First-principles data

RuPd$_{2}$NiSi$_{4}$ (Pm), uniaxial strain ε = -1.2% along [100] | GGA-PBEsol | average DOS within approximately ±0.2 eV of the Fermi level: 0.286 states/eV per atom | strain energy per atom: 1.113 meV/atom | uniaxial normal stress (compression negative): -1.979 GPa
germanium phosphide, 2D sheet, biaxial in-plane strain ε = +2.4% | GGA-PBEsol | conduction-band effective mass: 0.25 m_0
Si$_{3}$C (P3m1), at 1.5 GPa | GGA-PBEsol | lattice parameter along the a axis: 3.344 angstrom | c lattice constant: 17.75 angstrom | density: 2.790 g/cm³ | mean NN distance: 2.013 angstrom
PbBi$_{2}$TiO$_{6}$ (R3), +1% biaxial strain parallel to (0001) | GGA-PBEsol | lattice strain Δd/d$_{0}$ of the (0001) planes: -1.722 %
Mg$_{2}$TiSnO$_{6}$ (R3), -1.2% biaxial strain parallel to (10-10) | GGA-PBEsol | c lattice constant: 13.80 angstrom | density: 4.866 g/cm³ | mean NN distance: 1.963 angstrom | smallest first-neighbour distance of tin: 2.005 angstrom | distance from Sn to its farthest first-shell neighbor: 2.167 angstrom | lattice strain Δd/d$_{0}$ of the (10-10) planes: 0.936 %
RhAl$_{3}$ (Pm-3m) | r²SCAN | calculated band gap: 0.00 eV
Rb$_{12}$IClBr$_{10}$ (C2/m) | AM05 (remark: doubtful) | directional harmonic mean hole mass ⟨1/m$_{h}$*⟩⁻¹: 1.305 m_0
Hf$_{4}$WC$_{5}$ (R-3m), uniaxial strain ε = +2.4% along [0001] | r²SCAN | average DOS within approximately ±0.2 eV of the Fermi level: 0.164 states/eV per atom